r2SCAN+rVV10 gives a nonpolar o-phase (Pbcn) HfO2 (100) film with 6 layers of metal ions and vacuum on both sides (clean surfaces, biaxial strain ε = +1.5%, indices of the 4.9 × 5.7 × 5.2 Å bulk cell) (remark: not checked against measurements) an effective CN in cation plane 1, numbered from the surface inward and averaged over both faces of 4.6, an effective CN in cation plane 2, numbered from the surface inward and averaged over both faces of 5.9 and an effective CN in cation plane 3, numbered from the surface inward and averaged over both faces of 5.9.

r2SCAN+rVV10 predicts that a freestanding (001)-oriented monoclinic Hf0.5Zr0.5O2 (P21/c) thin film with a thickness of 12 cation layers (alternating Hf and Zr planes, bare surfaces) (remark: not checked against measurements) has an effective coordination number (ECoN) of cation layer 1 from the higher-vacuum-level surface of 4.9, an effective coordination number (ECoN) of cation layer 2 from the higher-vacuum-level surface of 6.4, an effective coordination number (ECoN) of cation layer 3 from the higher-vacuum-level surface of 6.6, an effective coordination number (ECoN) of cation layer 4 from the higher-vacuum-level surface of 6.7, an effective coordination number (ECoN) of cation layer 5 from the higher-vacuum-level surface of 6.7 and an effective coordination number (ECoN) of cation layer 6 from the higher-vacuum-level surface of 6.7.

r2SCAN+rVV10 gives a Pca2_1 ZrO2 (101) slab in vacuum (6 cation layers) (polar axis: c, cell area: 37 Å², adsorbed H2O: 3 per face, H⁺ moved from positive to negative face: 1) (remark: not checked against measurements) an effective coordination number (ECN) in cation layer 1, counting from the positively polarised face of 6.1, an effective coordination number (ECN) in cation layer 2, counting from the positively polarised face of 7.1, an effective coordination number (ECN) in cation layer 3, counting from the positively polarised face of 6.8, an effective coordination number (ECN) in cation layer 4, counting from the positively polarised face of 6.7, an effective coordination number (ECN) in cation layer 5, counting from the positively polarised face of 6.6 and an effective coordination number (ECN) in cation layer 6, counting from the positively polarised face of 6.4.

r2SCAN+rVV10 gives an isolated slab of 6 cation layers cleaved from bulk rutile TiO2 (P42/mnm) along the (101) plane (ε_xx = ε_yy = +2%, clean slab) (remark: not checked against measurements) an effective CN in cation plane 1, numbered from the surface inward and averaged over both faces of 4.1, an effective CN in cation plane 2, numbered from the surface inward and averaged over both faces of 5.6 and an effective CN in cation plane 3, numbered from the surface inward and averaged over both faces of 5.65.